Computed values

At the r²SCAN level, an In atom (with a share of the trapped electrons; neighbours O at 2.07, 2.07 and 2.14 Å; nearest metal In at 2.66 Å; 2.84 Å from the defect) at an O vacancy holding one H (charge -1; as H on metal; the missing O was bonded to 1 In, 1 Ga and 1 Zn; nearest metals Zn at 1.5 Å, Ga at 2.0 Å, In at 2.8 Å, In at 3.2 Å and Ga at 3.3 Å) in amorphous InGaZnO$_4$ cooled from the melt at 270 K/ps (remark: a learned potential made the glass; it may ionize in a larger cell; metals trap two of the electrons, and in HSE06 such forms are almost never as stable as charge +1) shows a change in s-orbital occupation in the atomic sphere relative to the same atom in the defect-free structure of 0.15. According to RPBE on rescaled PBEsol geometries, N atom adsorption on the (111) surface of copper [Fm$\bar{3}$m] (unreconstructed vicinal (332), close-packed B-type steps (triangular microfacet), terrace width 11.7 Å, one N per 7.6 Å of step length, N in an fcc site at the step, bound to 2 step-edge and 1 terrace Cu) (remark: not checked against measurements) has an E − E(most stable terrace site) of -0.24 eV. At the harmonic transition-state theory on optB88-vdW//rev-vdW-DF2 level, O$_2$_ads → 2 O_ads on Ru(10$\bar{1}$5) (C$_2$H$_5$ precoverage = 5.9 nm⁻²) (simulation cell of 1.35 nm² in the surface plane) (remark: the same calculation in rev-vdW-DF2 missed its lab check on clean surfaces' barriers; the layer rearranges into a lower form than its reference; the layer has a lower arrangement that the search missed; the layer rearranges into a higher form than its reference, and a lower one may exist; the search may have missed a lower arrangement of the layer) shows a log10(k$_{rev}$/s⁻¹) at 300 °C, per site at unit coverages of -17.8. According to HSE06//r2SCAN+rVV10, the reaction OH(surface) + HCl(g) → Cl(surface) + H2O(g) on silanol-terminated α-cristobalite SiO$_2$(101) (4.9 single silanols/nm²) with 2.5 OH/nm² replaced by Cl (lateral cell area of 1.63 nm²) (remark: not checked against measurements) has a mean energy change of the reaction on going from zero to this coverage of 0.18 eV and a coverage-averaged reaction energy, 1.2 nm⁻² → this coverage of 0.18 eV. According to PBE0-D3(BJ), gaseous SbCl3(PH3) has a min. d(Sb-Cl) (central atom–ligand) of 2.346 Å, a longest Sb–Cl coordination distance at the Sb center of 2.357 Å, a Sb-P bond length (central atom to ligand) of 3.310 Å, an IAO atomic charge at the Sb centre of 1.06 e and a QTAIM charge on the central Sb of 1.60 e. At the r2SCAN+rVV10//rev-vdW-DF2 level, RhI$_3$* -> RhI$_2$* + I* on RhSi(011) with the MnP structure, Si-terminated, in the b < a < c setting (remark: the same calculation in rev-vdW-DF2 missed its lab check) shows an activation energy from the adsorbed reactant of 0.20 eV and a transition-state energy referenced to the vapour-phase reactant of -5.26 eV. At the r²SCAN level, an added Mo atom (bonded to 4 O at 2.03 to 2.17 Å and 2 Mo at 2.52 to 2.97 Å; 1.9 Å into the amorphous Al2O3 from the electrode's outer plane) at Mo on Al's site (1.9 Å into the amorphous Al2O3 from the electrode's outer plane) in a stack of amorphous Al2O3 between Mo(110) electrodes with 6.2 more O per nm² (remark: one small model of the interface; the stack has a lower, rebuilt form; includes a wider rearrangement of the stack) shows a ground-state Bader charge of Mo of 1.27 e and a number of electrons gained by the core-ionized atom in bands within ~1 eV of E$_F$ of 0.44. According to r2SCAN+rVV10//rev-vdW-DF2, the reaction COH* → OH* + C* on Sc/Si-terminated ScSi(010) (axes c < a < b) (remark: the same calculation in rev-vdW-DF2 missed its lab check; the program warned about an electronic state; no saddle, as the path falls straight to the products) has an E$_a$ along the proposed path (from the adsorbed reactant) of 0.00 eV. At the HSE06 level, a tin-vacancy complex (Va$_{Si}$–Sn$_{Si}$) in elemental silicon-I (charge -1, spin 1/2, about C2h symmetry, nucleus: Si with 4 Si at 2.36 to 2.38 Å, 6.69 Å from the atom with the most spin, mean of 2 alike) (remark: sensitive to the k-mesh) shows a spin density integrated over the atom's Voronoi cell of -0.005 electrons, a local s-channel spin population (PAW-sphere projection) of -0.001 electrons and an atomic p spin population ρ$_p$ (PAW sphere) of -0.002 electrons. At the transition-state theory on rev-vdW-DF2//r2SCAN+rVV10 level, the reaction [C4H4N]* + HfCl4 → Cl* + [C4H4N]HfCl3 at a full inhibitor layer of pyrrole (bound by pyrrole + OH* → C4H4N* + H2O; 3.3 per nm²), less one molecule per cell, on non-crystalline HfO$_2$ with 6.7 surface OH groups per square nanometer (1.19 nm² periodic slab, gas held at 10 Pa) (remark: not checked against measurements; from a constrained structure, not a true saddle; one patch of a glass that a learned potential made; the products lie above the transition state; with estimated vibrations) shows an Arrhenius activation energy E$_a$ with the adsorbed state as initial state, T = 250 °C of 1.22 eV, a log10[k(250 °C)/s⁻¹] for the adsorbed precursor state reacting of 1.4 and a log10 of the reaction probability at 250 °C of 0.0. At the HSE06 level, Al on Si's site next to interstitial H in 4H-SiC [P63mc] (in its lowest form at each charge) (remark: not checked against measurements) shows a P$_{min}$ (q = 0), lowest principal value of the elastic dipole tensor P$_{ij}$ (P > 0 for expansion) of 5.7 eV, a median of the three elastic dipole tensor eigenvalues for the defect with charge 0 (positive when the crystal tends to expand) of 9.6 eV and a maximum eigenvalue of the elastic dipole tensor P$_{ij}$ for q = 0 (positive = expansive) of 12.3 eV. At the HSE06 on r2SCAN+rVV10 geometries level, the 8-formula-unit brookite TiO$_2$ cell containing 2 Bi in place of Ti and 1 vacant O site (most stable arrangement identified, P1 cell fully relaxed at 0 GPa) (remark: not checked against measurements; the brookite cell is partly reconstructed; the brookite cell's phonons weren't tested) shows a calculated E$_g$ of 3.6 eV. According to LAK with a full core hole on r2SCAN geometries, an O atom (neighbours Ga at 1.95 Å (which has 3 O), Ga at 1.97 Å (5 O), Ga at 2.00 Å (4 O), Ga at 2.10 Å (5 O); 2.22 Å from the defect) at an O vacancy (charge 0; the missing O was bonded to 3 Ga; nearest metals Ga at 1.6 Å, Ga at 1.6 Å, Ga at 1.9 Å, Ga at 3.4 Å and Ga at 3.5 Å) in amorphous Ga2O3 (1 eV broadening, energy scale calibrated to ZnO's measured peak) (remark: such values missed their lab check; a learned potential made the glass) has an onset energy of the oxygen K-edge NEXAFS spectrum at the 0.25 Mb level of 532.02 eV, a center of gravity of the O K-edge absorption from 528 to 548 eV of 538.93 eV, a location of the 1st of 4 maxima in the O K-edge absorption cross-section of 534.3 eV, an O K-edge absorption peak energy (2nd of 4 peaks) of 535.9 eV, an oxygen K-edge NEXAFS peak position (3rd peak out of 4) of 538.0 eV and an O K-edge XANES peak energy (peak 4 of 4) of 541.6 eV. At the B2GP-PLYP-D3(BJ)//ωB97X-D3(BJ) level, the gas-phase dissociative electron attachment e⁻ + SiEt2Cl → SiEtCl + C2H5⁻ (remark: not checked against measurements) shows a thermodynamic energy threshold E$_{thr}$ at 0 K of 2.58 eV. At the HSE06 on r2SCAN geometries level, an O atom (bonded to 2 In and 2 Ga at 1.87 to 2.41 Å) in non-crystalline In-Ga oxide of metal composition In:Ga = 1:2 (defect-free, melt-quenched sample 2) (remark: such values missed their lab check; a learned potential made the glass) shows an oxygen-17 quadrupolar coupling C_Q of -2.49 MHz. At the RPBE//rev-vdW-DF2 level, SiCl$_3$F* decomposition to SiCl$_3$* + F* on the Si termination of C49-TiSi$_2$(021) in the a < c < b cell setting (remark: DFT didn't follow the whole path) shows a transition-state energy referenced to the vapour-phase reactant of 1.06 eV. According to RPBE//rev-vdW-DF2, cyclo-CH(O)CHCHCHCH adsorbed on Mo(110) (remark: the same calculation in rev-vdW-DF2 missed its lab check) has a formation energy w.r.t. H$_2$O(g) + CH$_4$(g) + H$_2$(g) of 5.57 eV. According to PBEsol, a-Ti$_{36}$W$_{54}$N$_{10}$ (melt-and-quench method) (remark: its elements have begun to separate, so it may depend on the cell's size; a learned potential made the glass) has a N-to-closest-N separation (typ.) of 3.01 Å, a N-to-closest-Ti separation (typ.) of 2.00 Å, a N-to-closest-W separation (typ.) of 2.11 Å, a Ti-to-closest-Ti separation (typ.) of 2.73 Å, a Ti-to-closest-W separation (typ.) of 2.66 Å and a W-to-closest-W separation (typ.) of 2.58 Å. At the TASK level, an O vacancy near the interface of a HfO$_2$ and SiO$_2$ bilayer on Si(001), HfO$_2$ outermost (lower Si(001)/a-SiO$_2$ interface (interface 4), 2.2 Å into the a-SiO$_2$, site bonded to 2 Si) (remark: one site in one model; shallow levels aren't counted) shows an equilibrium charge state for any Fermi level position in the Si gap of 0.00 e. According to scalar-relativistic LDA, a neutral Ni atom interacting with a neutral Ag atom in vacuum (lowest electronic state found, relative to the separated-atom limit) (remark: not checked against measurements) has an interatomic potential at 2.2 Å of -2.424 eV. At the r²SCAN level, an H atom (neighbours Ga at 1.70 Å (which has 3 O), Ga at 1.73 Å (3 O); nearest O at 2.65 and 2.68 Å) at an O vacancy holding one H (charge 0; as H on metal; the missing O was bonded to 2 Ga and 1 Zn; nearest metals Ga at 1.9 Å, Ga at 2.0 Å, Ga at 2.5 Å, Zn at 2.5 Å and Zn at 3.1 Å) in amorphous Ga-Zn oxide (Ga:Zn = 1:5) (remark: a learned potential made the glass; this form is never the stable one in HSE06) shows a l = 0 component of the spin population in the atom's PAW augmentation sphere of 0.006 electrons. According to r²SCAN, an O atom (bonded to 1 In and 3 Zn; 3.01 Å from the defect) at an O vacancy (charge 0; the missing O was bonded to 4 In; nearest metals In at 1.7 Å, In at 1.8 Å, In at 2.5 Å, Zn at 2.9 Å and In at 2.9 Å) in non-crystalline In-Zn oxide of metal composition In:Zn = 1:2 (remark: such values missed their lab check; a learned potential made the glass; includes a lasting rearrangement of the glass) has an oxygen-17 quadrupolar coupling C_Q of -2.80 MHz and a quadrupolar asymmetry parameter η$_Q$ of 0.64. According to PBEsol in Quantum ESPRESSO on r2SCAN+rVV10 geometries, a free-standing (011) film of 12 cation layers cut from monoclinic (P21/c) ZrO2 (bare) (remark: not checked against measurements) has a surface energy per unit area (mean of both faces) of 1.5 J/m². According to HSE06, an O atom (bonded to 1 Si at 1.65 Å and 2 Hf at 2.14 to 2.32 Å; 2.3 Å from the defect's centre; 1.2 Å into the amorphous HfO2 from the interface) at an O vacancy (charge +2; 2.7 Å into the amorphous HfO2 from the interface) in a stack of amorphous HfO$_2$ film on amorphous SiO$_2$ (remark: one small model of the interface; includes a wider rearrangement of the stack) has an oxygen partial atomic charge (IAO scheme, ground state) of -0.88 e.